We ran rev-vdW-DF2//r²SCAN+rVV10 on the etch reaction ZnF2(s) + 2 CO(g) → ZnF2(CO)2(g) of bulk crystalline ZnF2 (P42/mnm) (remark: only r2SCAN+rVV10 has a lab check's verdict) and found that its overall reaction energy, normalized per atom removed is 1.79 eV.
We ran ωB97M-V/SMD//B3LYP-D4 on the first transition state in the aqueous cleavage of the Si-O bond of Si(OSiH3)2(NH2)-OSiH3 (a cluster model of silicon oxynitride) by H3PO4 (3 further explicit waters, etchant at 1 mol/L, associative path; at this point: Si-O forms and H transfer) and found that its WBI of the Si–O bond to the leaving group is 0.75, its intrinsic atomic orbital (IAO) charge on the Si center is 1.90 e, its q_IAO(leaving O) is -1.00 e and its Si-O WBO (bond being formed) is 0.23.
We ran r²SCAN+rVV10 on polar orthorhombic (Pca21) Hf0.25Zr0.75O2 with uncompensated vacancies on 1.56% of the O sites (stress-free, one quasi-random Zr24Hf8O63 cell, lowest unconstrained path found for polarization reversal in 32 formula units) and found that its transition-state cell volume normalized per cation site is 33.69 Å^3 and its computed band gap (at the transition state) is 1.66 eV.
When tungsten on the gallium site in Ga1 In1 O4 Zn1 (R3m) (ordered model, charge +3, no free-carrier scattering, averaged over directions) is calculated with HSE06 (partly with r²SCAN force constants) + T-matrix and Boltzmann transport (remark: the same calculation in r2SCAN missed its lab check on dopants that give free carriers; the defect's scattering is probably a little low; the real, disordered material conducts heat much less well), the critical defect concentration for a 10% drop in κ_L at 300 K is 2e+19 cm^-3 and the critical defect concentration for a 50% drop in κ_L at 300 K is 3.5e+20 cm^-3.
We ran transition-state theory on r²SCAN-D4//PBE0-D3(BJ) on the gas-phase reaction Si(NiPr2)(OMe)3 → Si(NHiPr)(OMe)3 + propene (remark: not checked against measurements) and found that its log10[k∞(200 °C)/s⁻¹] is -18.2, its log10[k∞(300 °C)/s⁻¹] is -12.7 and its log10[k∞(400 °C)/s⁻¹] is -8.8.
When C_i migration in Hf1 O4 Si1 (I41/amd) (path: the lowest for long-range travel along one line, charge -2) is calculated with DFT-PBEsol (remark: not checked against measurements), the E_mig is 1.06 eV.
We ran DFT (r2SCAN) on interstitial H in zinc-blende ZnSe (F-43m) (in its lowest form at each charge) (remark: not checked against measurements) and found that its lowest of the three principal elastic dipole components, charge -1, Fermi level pinned to the VBM (positive = lattice dilation) is -0.1 eV, its P_2 (principal elastic dipole components ordered P_1 ≤ P_2 ≤ P_3, positive = expansive), q = -1, E_F = E_VBM is 1.8 eV and its highest elastic dipole principal value for the defect with charge -1, Fermi level at the top of the valence band (expansion positive) is 2.7 eV.
We ran B2GP-PLYP-D3(BJ)//ωB97X-D3(BJ) on gaseous BCl3(PH3) (name: trichloro(phosphine)boron) (remark: not checked against measurements; DFT may falsely share the charge between the ion's pieces) and found that its adiabatic IE to a weakly bound cationic complex of fragments is 9.41 eV.
When the gas-phase dissociative ionization e⁻ + CuH(vtms) → Cu(vtms) + H⁺ + 2 e⁻ (vtms: vinyltrimethylsilane) is calculated with r²SCAN-D4//ωB97X-D3(BJ) (remark: not checked against measurements), the 0 K thermochemical threshold energy is 17.24 eV.
We ran rev-vdW-DF2 on Si(CH3)(OC(CH3)(CHC(CH3)(O))) adsorbed on Ru(0001) and found that its total net Bader charge summed over the adsorbate atoms is -0.32 e, its work-function difference between the surface with and without the adsorbate, one adsorbate per 1.02 nm² is -0.94 eV and its highest harmonic vibrational frequency of the adsorbate is 3036 cm^-1.
When an isolated pair of neutral Cu and Sn atoms (lowest electronic state found, relative to the separate atoms) is calculated with scalar-relativistic r²SCAN (remark: not checked against measurements), the E_int at R = 1.3 Å is 38.28 eV, the E_int at R = 1.4 Å is 23.70 eV, the E_int at R = 1.5 Å is 14.46 eV, the E_int at R = 1.6 Å is 8.468 eV, the E_int at R = 1.8 Å is 1.781 eV and the E_int at R = 2 Å is -1.004 eV.
When an O3≡Si• dangling bond near the SiO2/Si(001) interface (3.1 Å into the amorphous SiO2 from interface 1, total charge 0, reaction: Si• + H2 → Si-H + H) is calculated with r²SCAN + transition-state theory with a kT/h prefactor (remark: one path at one site in one model; an end point may not be fully relaxed; the same calculation in HSE06 missed its lab check), the order of magnitude, log10(k/s⁻¹), of the forward rate with zero-point vibrational energy correction at 125 °C is 8.5 and the order of magnitude, log10(k/s⁻¹), of the forward rate with zero-point vibrational energy correction at 400 °C is 10.5.
When arsenic on the zirconium site in baddeleyite (ZrO2) (charge -1) is calculated with DFT-PBEsol, the 4th shortest As–O interatomic distance is 2.51 angstrom, the k_stretch(As–O) for the 4th nearest O is -1.1 eV/Å², the 5th shortest As–O interatomic distance is 2.53 angstrom, the k_stretch(As–O) for the 5th nearest O is -1.5 eV/Å², the 6th shortest As–O interatomic distance is 2.54 angstrom and the k_stretch(As–O) for the 6th nearest O is -1.2 eV/Å².
When the gas-phase dissociation GeMe3(OCH2CF3)⁺ → GeMe3⁺ + OCH2CF3 is calculated with ωB97M-V//ωB97X-D3(BJ) (remark: not checked against measurements), the 0 K dissociation energy is 1.15 eV.
When an interstitial chlorine atom in Ru1 Si1 (Pm-3m) is calculated with r²SCAN + defect scattering theory (remark: not checked against measurements; may not be converged with the cell's size), the dilute-limit defect resistivity per at.% is 25.5 μΩ cm per at.%.
We ran optB88-vdW//rev-vdW-DF2 on RuCl3 on Al-terminated RuAl(100) (remark: the same calculation in rev-vdW-DF2 missed its lab check on binding energies; a bond is so stretched that an adsorbate may be little more than its pieces; some starts fell apart, so it may be short-lived) and found that its harmonic ΔG_ads at 200 °C, 10 Pa is -4.56 eV, its harmonic ΔG_ads at 300 °C, 10 Pa is -4.27 eV and its harmonic ΔG_ads at 400 °C, 10 Pa is -3.99 eV.
We ran B2GP-PLYP-D3(BJ)//ωB97X-D3(BJ) on the gas-phase DEA reaction RuOI + e⁻ → RuO + I⁻ (remark: not checked against measurements; a ground state's spin is unsure) and found that its 0 K thermochemical threshold energy is -0.34 eV.
When a Ga atom (bonded to 4 O; 3.53 Å from the defect) at an O vacancy holding one H (charge +1; as H on metal; the missing O was bonded to 2 Ga and 1 Zn; nearest metals Ga at 1.7 Å, Zn at 2.9 Å, Ga at 3.0 Å, Zn at 3.4 Å and Zn at 3.4 Å) in amorphous Ga-Zn oxide (Ga:Zn = 1:2) is calculated with DFT (r2SCAN) (remark: such values missed their lab check; a learned potential made the glass), the gallium-71 quadrupolar coupling C_Q is 27.4 MHz and the quadrupolar asymmetry is 0.06.
We ran PBEsol with a finer k-mesh on r²SCAN+rVV10 geometries on a shorted capacitor of polar (Pca21) HfO2 (001) between N-ended WN(0001) electrodes (8 cation planes thick, NiAs-type WN strained to fit the film, abrupt single-domain model, polarization counted from cubic fluorite) (remark: the same calculation in r2SCAN+rVV10 missed its lab check; the electrode is strained by up to 6.7%; an electrode reconstructed; includes any change in the interface's bonding) and found that its change in electron Schottky barrier height on polarization reversal (P away from minus toward the electrode) is -2.34 eV.
When one tin atom on an unsupported, defect-free monolayer of 1H-TaS2 is calculated with r²SCAN+rVV10 on rev-vdW-DF2 geometries (remark: this method missed its lab check; noisy, as this method makes the sheet falsely magnetic), the binding energy at the most stable site, relative to the free atom (positive = bound) is 3.54 eV and the transition-state energy relative to the isolated atom, for passage through the sheet is 2.61 eV.
When amorphous indium gallium oxide (1:1 In:Ga) with one O replaced by N (charge 0, with N bonded to Ga at 1.96 Å, Ga at 1.97 Å, In at 2.24 Å) is calculated with DFT (r2SCAN) (remark: a learned potential made the glass), the atoms-in-molecules (AIM) charge on that nitrogen atom is -1.13 e.
When the gas-phase dissociative ionization e⁻ + B(allyl)Me2 → BMe2⁺ + allyl + 2 e⁻ is calculated with CCSD(T)//ωB97X-D3(BJ) (remark: not checked against measurements), the 0 K thermochemical threshold energy is 9.82 eV.
When Ba-doped, O-deficient tetragonal ZrO2 (P42/nmc) with Ba on 3.12% of cation sites and compensating vacancies on 1.56% of O sites (stress-free, one quasi-random Zr31BaO63 cell) is calculated with DFT (r2SCAN) (remark: not checked against measurements), the shortest axis of the pseudocubic unit cell is 5.119 angstrom, the length of the middle pseudocubic axis is 5.120 angstrom and the largest pseudocubic lattice parameter is 5.244 angstrom.
When Mo(CO)6 adsorbed on a full inhibitor layer of trimethoxy(propyl)silane (bound by Si(nPr)(OMe)3 → SiC5H13O2* + CH2O* + ½ H2; 2.0 per nm²) on bare (110) face of tungsten (1.48 nm² cell) is calculated with transition-state theory on optB88-vdW//r²SCAN+rVV10 (remark: not checked against measurements; with estimated vibrations), the E_a(molecular desorption, 250 °C) in the Arrhenius rate law is 0.69 eV, the log10 of the molecular desorption rate constant in s⁻¹ at 150 °C is 8.2, the log10 of the molecular desorption rate constant in s⁻¹ at 250 °C is 9.8 and the log10 of the molecular desorption rate constant in s⁻¹ at 350 °C is 10.8.
When MoOCl4 adsorbed on a full inhibitor layer of acetylacetone (enol) (bound by Hacac → C5H7O2* + ½ H2; 3.4 per nm²), less one molecule per cell, on TiN(100) (clean surface) (1.78 nm² cell) is calculated with transition-state theory on rev-vdW-DF2//r²SCAN+rVV10 (remark: not checked against measurements; its electronic state is in doubt; with estimated vibrations), the E_a(molecular desorption, 400 °C) in the Arrhenius rate law is 2.38 eV, the log10 of the molecular desorption rate constant in s⁻¹ at 250 °C is -4.0, the log10 of the molecular desorption rate constant in s⁻¹ at 400 °C is 1.1 and the log10 of the molecular desorption rate constant in s⁻¹ at 550 °C is 4.3.
When CH3O/δ-Ni2Si(100), Ni-terminated surface (lattice constants c > a > b) (1.05 nm² cell) is calculated with RPBE//rev-vdW-DF2 (remark: not checked against measurements; the surface itself rearranges; at best metastable in rev-vdW-DF2), the average formation energy per adsorbate at a coverage of 11.5 nm⁻², relative to gas-phase CH4, H2O and H2 is 2.12 eV.
When a Mo atom (bonded to O and 4 Cl, and to O of the surface) of intact adsorbed MoOCl4 on (0001) face of low quartz (α-SiO2), terminated by geminal silanols at 9.7 per nm² (coverage 0.70 per nm²) is calculated with r²SCAN on r²SCAN+rVV10 geometries, the ground-state QTAIM charge of Mo is 2.42 e.
We ran r²SCAN+rVV10 on an inhibitor layer of 1,2,4-triazole (bound by triazole + OH* → C2H2N3* + H2O) on a-HfO2 slab with 6.7 surface OH per nm² (1.19 nm² cell, 0.8 molecules per nm²) (remark: one patch of a glass that a learned potential made) and found that its van der Waals surface coverage is 0.15, its widest opening diameter is 9.2 angstrom and its average height of each molecule's highest atom above the surface is 1.8 angstrom.
We ran optB88-vdW//r²SCAN+rVV10 on the reaction O-H* + MoO2Br2 → O-MoOBr2(OH)* on a-TiO2 slab with 4.1 surface OH per nm² (1.46 nm² cell) (remark: not checked against measurements; one patch of a glass that a learned potential made) and found that its ΔE, separated reactants → adsorbed products is -1.11 eV.
When gaseous IrH(CO)4 (name: tetracarbonylhydridoiridium) is calculated with ωB97X-D3(BJ), the Ir–H separation is 1.618 angstrom, the distance from the Ir centre to the nearest ligand C atom is 1.945 angstrom, the maximum centre-to-ligand Ir–C distance is 1.972 angstrom, the narrowest C–Ir–C angle is 96 °, the maximum C-Ir-C angle is 119 ° and the smallest ∠(C–Ir–H) is 84 °.
When the aqueous cleavage of the Si-O bond of Si(OSiH3)3-OSiH3 (a cluster model of SiO2) by acid hydrolysis with H3O⁺ (3 further explicit waters, etchant at 1 mol/L, an alternative to the lowest path found, associative path) is calculated with r²SCAN-D4/SMD//B3LYP-D4 (remark: this method missed its lab check; probably too high, as the hydronium must stay beside the bond), the Δ‡G at 25 °C (greatest increase from the reactants or any preceding local minimum) is 96.5 kJ mol⁻¹.
When B–O bond cleavage in adsorbed BO on Ir(211), leaving B* and O* is calculated with RPBE//rev-vdW-DF2 (remark: not checked against measurements), the ΔE_r (each adsorbed species calculated separately) is 0.14 eV.